DFT results

RPBE gives an isolated P adatom on the clean, Ti-terminated TiN(111) surface (remark: the same calculation in r2SCAN+rVV10 missed its lab check on barriers; the program warned about an electronic state; the slab's magnetism may be an artefact) an activation energy for adatom hopping along the easiest direction of 0.212 eV.
r2SCAN with half a core hole predicts that an O atom (of a hydroxyl; neighbours Ga at 2.19 Å (which has 6 O), In at 2.25 Å (5 O), In at 2.31 Å (6 O); H at 0.971 Å; 0.97 Å from the defect) at interstitial H (charge +1; as a hydroxyl; nearest metals Ga at 2.5 Å, In at 2.6 Å, Ga at 2.6 Å, In at 2.6 Å and Ga at 2.7 Å) in amorphous In-Ga mixed oxide with a molar In-to-Ga ratio of 1:5 (1 eV broadening, energy scale calibrated to ZnO's measured peak) (remark: not checked against measurements; a learned potential made the glass) has an absolute height of the 1st of 4 peaks in the oxygen K-edge absorption spectrum of 1.19 Mb, a maximum cross-section σ_max of O K-edge absorption peak 2 of 4 of 1.22 Mb, a peak absorption cross section σ_peak at the oxygen K edge (3rd peak out of 4) of 0.85 Mb and a maximum cross-section of the 4th of 4 peaks in the O K-edge absorption spectrum of 0.43 Mb.
PBEsol on r2SCAN geometries gives substitutional platinum on the titanium site (PtTi) in Ti₂AlN [P6₃/mmc] (remark: not checked against measurements) a defect formation energy of dissolved Pt, chemical potentials fixed by bulk Pt and bulk Ti of 2.11 eV.
r2SCAN with HSE06 band edges gives substitutional carbon on the aluminum site (CAl) in ordered In₀.₂₅Al₀.₇₅P [P4̄3m] (an ordered alloy) (remark: this method missed its lab check) a max. stable charge state q of 1 e and a lowest stable defect charge state of -1 e.
RPBE gives the Ta-decorated Σ9 [11̄0] (221) symmetrical tilt GB in CsCl-type NiAl (Ta on Al sites) (1.35 solute atoms per nm²) (remark: not checked against measurements; a lower structure may exist) an E_seg at the most stable site vs. the same site type in bulk NiAl (negative if bound) of -0.64 eV.
PBEsol on r2SCAN+rVV10 geometries predicts that rutile TiO2 with 1 In for Ti and 1 P for Ti in 16 formula units (lowest arrangement found, stress-free, space group Cm, the ideal rutile cell's axes a ≤ b) (remark: not checked against measurements) has an a-axis Born effective charge averaged over the In atoms of 3.80 e, a mean Born effective charge Z*bb of In of 3.80 e, a Born effective charge along c averaged over all In ions of 3.92 e, an a-axis Born effective charge averaged over the O atoms of -2.87 e, a mean Born effective charge Z*bb of O of -2.87 e and a Born effective charge along c averaged over all O ions of -3.53 e.
PBEsol gives a Ru vacancy in a stack of amorphous Al2O3 between Ru(0001) electrodes (4.2 Å inside the electrode from interface 1, at a site bonded to 12 Ru, 10.5×10¹³ per cm²) (remark: one site in one model; only its sign was checked against measurements) an electron barrier shift (positive for an increase in effective work function) of 0.01 eV.
r2SCAN with half a core hole predicts that an O atom (neighbours Ga at 1.91 Å (which has 4 O), Ga at 1.91 Å (4 O), In at 2.33 Å (5 O), In at 2.42 Å (6 O)) in InGaZnO₄ in a low-density amorphous state at 5.24 g/cm³ (defect-free, quenched sample 5, 1 eV broadening, energy scale calibrated to ZnO's measured peak) (remark: not checked against measurements; a learned potential made the glass) has an absolute height of the 1st of 2 peaks in the oxygen K-edge absorption spectrum of 1.05 Mb and a maximum cross-section σ_max of O K-edge absorption peak 2 of 2 of 1.05 Mb.
DD-PBE0 on HSE06 geometries predicts that substitutional chlorine on the carbon site paired with substitutional vanadium on the silicon site in 4H-silicon carbide (4H polytype, charge 0, spin 1, on the quasi-cubic site of C and the quasi-cubic site of Si, about Cs symmetry, nucleus: Si with 4 C at 1.84 to 1.90 Å, 3.16 Å from the atom with the most spin, mean of 4 alike) (remark: the isotropic part lacks core polarization) has an isotropic hyperfine constant a(²⁹Si) of -5.89 MHz and an anisotropic part b of the silicon-29 hyperfine interaction (where A∥ = a + 2b) of -0.54 MHz.
PBEsol ΔSCF on r2SCAN+rVV10 geometries predicts that a C atom (bonded to 3 H and O) of intact adsorbed MeOH on adsorbate-free In₂O₃(111) in the bixbyite structure (coverage 0.56 per nm²) (remark: not checked against measurements) has a shift in carbon 1s binding energy from that of C bonded to 3 H and O in methanol vapor of -0.61 eV.
PW6B95-D3(BJ)//ωB97X-D3(BJ) gives the product complex of the vapor-phase ligand redistribution RuOF₄ + AlH(CH₃)₂ → RuH(O)F₃ + Al(CH₃)₂F (singlet) (remark: not checked against measurements) a 298 K enthalpy referenced to the isolated reactants of -343.4 kJ mol⁻¹.
rev-vdW-DF2 predicts that the band of the O-H stretch of OH bonded to three Zn (3 modes per cell) at the reacting site before the step O-H* + HfCl4 → O-HfCl3* + HCl on hydroxylated wurtzite ZnO(0001) (5.6 bridging OH/nm²) (1.1 nm² cell) (remark: such values missed their lab check in r2SCAN+rVV10; the slab has an unscreened polarization field) has an intensity-weighted mean harmonic frequency of 3668 cm-1.
RPBE ΔSCF on r2SCAN+rVV10 geometries gives an O atom (bonded to C and Ru; O-C 1.25 Å, O-Ru 2.11 Å) of intact adsorbed Ru(acac)3 on bare Ru(0001) (coverage 0.63 per nm²) (remark: not checked against measurements; partly dissociated, with a bond stretched by over 18%) a XPS chemical shift of O 1s vs. O bonded to 2 H in H₂O(g) (adsorbate-free surface work function added) of -4.15 eV.
HSE06 on r2SCAN geometries predicts that a Zn atom (bonded to 4 O; 2.97 Å from the defect) at an O vacancy (charge +2; the missing O was bonded to 2 In and 1 Ga; nearest metals In at 1.7 Å, Ga at 2.1 Å, In at 2.5 Å, Ga at 2.8 Å and Zn at 3.0 Å) in a-InGaZnO (In:Ga:Zn = 2:3:1) (remark: such values missed their lab check; a learned potential made the glass; includes a lasting rearrangement of the glass) has a ⁶⁷Zn quadrupole coupling constant (C_Q) of 28.7 MHz.
r2SCAN+rVV10 with HSE06 band edges predicts that manganese at an interstitial site (Mnᵢ) in GeAsSe [Pnna] (remark: a lower state may be missing; less sure for a partly filled d or f shell; a charge may not be stable) has a (2+/+) charge transition level above the VBM of 1.53 eV, a (2+/+) charge transition level below the CBM of 0.74 eV, a (+/0) charge transition level above the VBM of 1.53 eV, a (+/0) charge transition level below the CBM of 0.74 eV, a (0/-) charge transition level above the VBM of 2.01 eV and a (0/-) charge transition level below the CBM of 0.26 eV.
HISS gives Hf on Ga's site next to a vacancy of Ga in β-Ga2O3 [C2/m] (on the Ga site with 4 O neighbours at a mean 1.84 Å and the Ga site with 4 O neighbours at a mean 1.84 Å, net spin 1 μB at charge -1 and 0 μB at charge -2, in a metastable form at charge -2) (remark: it has rearranged away from the named sites; one charge is never the lowest (negative U); such barriers missed their lab check, and real ones can be far lower) a classical electron capture barrier at charge -1 from the configuration coordinate diagram of 0.19 eV and a Marcus electron-capture barrier, q = -1 of 0.20 eV.
PBEsol ΔSCF on r2SCAN+rVV10 geometries predicts that a Cl atom (bonded to Mo; one of 2 alike) of intact adsorbed MoOCl4 on hydroxylated monoclinic ZrO2(-111), with 4.5 bridging OH per nm² (coverage 0.75 per nm²) (remark: not checked against measurements; a bond of the surface opens) has an EB(Cl 2p3/2) − EB(Cl 2p3/2, Cl bonded to Mo in MoOCl₄ gas) of -2.88 eV.
rev-vdW-DF2 + harmonic transition-state theory predicts that out-diffusion of C toward the ferromagnetic Co(0001) surface (2.1 C atoms/nm², from its most stable site 2.15 to 4.3 Å deep to that up to 2.15 Å deep) (remark: this method missed its lab check; a lower route may have been missed) has a common logarithm of the first-order rate constant (s⁻¹) at 200 °C of -6.3, a common logarithm of the first-order rate constant (s⁻¹) at 300 °C of -2.9 and a common logarithm of the first-order rate constant (s⁻¹) at 400 °C of -0.5.
r2SCAN predicts that Y substituting for Al at a c-type threading screw dislocation (TSD) in aluminum nitride (AlN) [P6₃mc] (Burgers vector [0001], line along [0001], lowest core structure found, one defect per 10.0 Å of line) (remark: this method missed its lab check in Si) has a binding energy to the dislocation (positive = attractive) at a Fermi level 1.18 eV above the VBM of 4.11 eV and a binding energy to the dislocation (positive = attractive) at a Fermi level 3.33 eV above the VBM of 4.58 eV.
PBEsol + defect scattering theory predicts that the oxygen-vacancy pair (Oᵢ–Va_Ta) in tantalum trialuminide (Al₃Ta) [I4/mmm] (D022 structure) (remark: not checked against measurements; only the initial slope, as a whole at.% may add far less; spin-orbit coupling would change it) has a direction-averaged residual resistivity per atomic percent in the dilute limit of 74.8 μΩ cm per at.%.
PBEsol on HSE06 geometries predicts that substitutional ruthenium on the titanium site (RuTi) in antiferrodistortive strontium titanate (charge +1, spin 3/2, about C1 symmetry, nucleus: Ti with 6 O at 1.87 to 2.04 Å, 3.93 Å from the atom with the most spin, mean of 3 alike) (remark: some of the distortion may be the host's own) has a ∫(ρ↑ − ρ↓) dV over the atom's Voronoi cell of 0.011 electrons.
PBEsol on r2SCAN geometries predicts that vacancy-mediated migration of zinc in dimolybdenum carbide (Mo₂C) [Pbcn] (on Mo's site, paired with a vacancy of Mo, axes a < c < b, rich limits set by the pure elements or spontaneous vacancies, ignoring other compounds) (remark: the same calculation in r2SCAN missed its lab check; diffusion in real samples may be far faster) has a diffusion activation energy at the equilibrium vacancy concentration under Mo-rich conditions of 5.58 eV and a diffusion activation energy at the equilibrium vacancy concentration under C-rich conditions of 5.27 eV.
RPBE predicts that carbon at an interstitial site (Cᵢ) in gold (Au) (in the lowest form on its migration path) (remark: the same calculation in PBEsol missed its lab check) has a relaxation volume ΔV_rel of 14.8 Å³.
r2SCAN on HSE06 geometries gives the calcium-fluorine pair (CaHf–FO) in baddeleyite-type hafnium oxide (charge 0, spin 1/2, on the O site with 3 Hf at a mean 2.08 Å, about C1 symmetry, nucleus: Ca with 1 F at 2.23 Å and 6 O at 2.25 to 2.38 Å, part of the defect, 2.35 Å from the atom with the most spin) (remark: this charge is never the stable one; the sign means little, as η is near 1) a ⁴³Ca quadrupolar coupling constant CQ of 3.30 MHz.
r2SCAN+rVV10 predicts that the band of the skeletal bend at CH bonded to two C and Rh (mixed with the skeletal bend at Rh bonded to two C and 9 Rh; the highest in wavenumber of 3 such; one mode per cell) at the reacting site before the step C5H5* + H* → CpH (earlier: CpH dissociates at a bond to H) on bare Rh(111) (1.0 nm² cell) (remark: such values missed their lab check in r2SCAN+rVV10) has a vibrational frequency in the harmonic approximation of 774 cm-1 and a harmonic frequency ω of the deuterated analog (D for H) of 722 cm-1.
RPBE//r2SCAN+rVV10 predicts that the etch step *In + *AsH2 + HF(g) → *In-F + AsH3(g) (HF turning AsH2 into AsH3, with its F going to In; once the site has reacted with 2 HF) on clean In₀.₅Ga₀.₅As(110) surface (1.46 nm² cell) (remark: not checked against measurements; the alloy is an ordered stand-in) has an E_ads = E(surface + reactant) − E(surface) − E(reactant) of -0.06 eV, an energy of the separated products relative to the separated reactants of -0.02 eV, an adsorbed product complex energy with respect to the isolated reactants of -0.27 eV and an E_des of the gaseous product of 0.26 eV.
rev-vdW-DF2 gives CH₂CHCH on Al/Ir-terminated IrAl(110) in the presence of preadsorbed AlCl (5.9 × 10¹⁴ cm⁻²) (1.02 nm² cell) (remark: the layer rearranges into a higher form than its reference, and a lower one may exist) a shortest interfacial C–Ir bond, adsorbate C to surface Ir of 1.96 angstrom, a length of the longest C-H bond within the adsorbed species of 1.10 angstrom and a longest C–C bond in the adsorbed species of 1.43 angstrom.
harmonic transition-state theory on optB88-vdW//rev-vdW-DF2 predicts that SiFI₃(ads) → SiFI₂(ads) + I(ads) on NiSi(010) (Ni/Si termination, b < a < c) (remark: the same calculation in rev-vdW-DF2 missed its lab check on barriers; it probably has a faster way to split; no saddle, as the path falls straight to the products; a reactant or product has no intact minimum) has a log₁₀(k_−1/s⁻¹), reverse step, per site with θ = 1 for each reacting adsorbate, T = 300 °C of 3.7.
RPBE ΔSCF on r2SCAN+rVV10 geometries gives a Cl atom (bonded to 3 Cu of the surface; one of 2 alike) of the adsorbed product of the step SiH2Cl* → SiH2* + Cl* (earlier: SiH2Cl2 dissociates at its bond to Cl) on bare Cu(111) slab (coverage 1.14 per nm²) (remark: not checked against measurements; the product may have lower forms) a Cl 2p3/2 binding energy shift relative to Cl bonded to Si in gas-phase SiH₂Cl₂ (work function of the adsorbate-free surface added) of -3.47 eV.
r2SCAN-D4//ωB97X-D3(BJ) gives the homogeneous gas-phase protolytic reaction between GeCl₃I and HI producing GeCl₂I₂ and HCl a ΔH_rxn at 298 K of -7.4 kJ mol⁻¹.
HSE06 gives a Ge atom (bonded to 2 Si at 2.41 Å and 2 Ge at 2.58 to 2.81 Å; 2.0 Å from the defect's centre; 2.1 Å into the Si0.5Ge0.5 from the interface) at a Ge vacancy (charge -1; spin moment 1 μB; 0.7 Å into the Si0.5Ge0.5 from the interface) in a stack of coherent Si₀.₅Ge₀.₅/Si(001) heterostructure with Si₀.₅Ge₀.₅ strained to the substrate (remark: one small model of the interface; includes a wider rearrangement of the stack; atoms move off their sites) a ground-state intrinsic atomic orbital (IAO) charge on the germanium atom of -0.02 e.
r2SCAN predicts that the nitrogen-hydrogen pair (N_P–Hᵢ) in gallium phosphide (GaP) (charge +1, C3v symmetry, local vibrational mode: the 2nd highest of 4, a bend or wag of H across its bond to N, 2-fold degenerate) has a vibrational frequency in the harmonic approximation of 852 cm-1, a harmonic vibrational frequency (64-site supercell, single k-point) of 861 cm-1, a harmonic frequency with the defect's H replaced by D of 640 cm-1 and a ν̃_harm (¹⁴N → ¹⁵N at the defect's N) of 850 cm-1.